First-principles data

a-SiO2 slab with 4.1 surface OH per nm², reaction [C8H11O2Si]* + Ru(tmm)(CO)3 → [C8H11O2Si]Ru(tmm)(CO)2* + CO (Ru(tmm)(CO)3 = tricarbonyl(trimethylenemethane)ruthenium) at a full inhibitor layer of trimethoxy(phenyl)silane (bound by SiPh(OMe)3 + H* → SiC8H11O2* + CH4O; 2.1 per nm²), less one molecule per cell,, surface cell area 1.45 nm², p = 10 Pa; transition-state theory on rev-vdW-DF2//r2SCAN+rVV10 (remark: not checked against measurements; an unconfirmed saddle; one patch of a glass that a learned potential made; the reference layer relaxed to a lower form; the separated products may be too high; the slab has a lower form; with estimated vibrations); log10 of the net rate per site in s⁻¹ at 150 °C, for this reaction in the absence of competing ones: -22.0; log10 of the net rate per site in s⁻¹ at 250 °C, for this reaction in the absence of competing ones: -18.1; log10 of the net rate per site in s⁻¹ at 350 °C, for this reaction in the absence of competing ones: -15.5
amorphous Si3N4 with 4.3 NH2 and 4.3 NH per nm², reaction N-H* + Ru(EtCp)2 → N-Ru(EtCp)* + EtCpH (Ru(EtCp)2 = bis(ethylcyclopentadienyl)ruthenium) at a full inhibitor layer of dichlorodimethylsilane (bound by SiMe2Cl2 + H* → SiC2H6Cl* + HCl; 2.6 per nm²), less one molecule per cell,, 1.16 nm² cell, gas at 10 Pa; transition-state theory on HSE06-D3(BJ)//r2SCAN+rVV10 (remark: not checked against measurements; its edge-sharing tetrahedra may be unusually reactive; one patch of a glass that a learned potential made; the slab has a lower form; with estimated vibrations); log10 of the net rate per site in s⁻¹ at 150 °C, for this reaction in the absence of competing ones: -24.8; log10 of the net rate per site in s⁻¹ at 250 °C, for this reaction in the absence of competing ones: -20.3; log10 of the net rate per site in s⁻¹ at 350 °C, for this reaction in the absence of competing ones: -17.3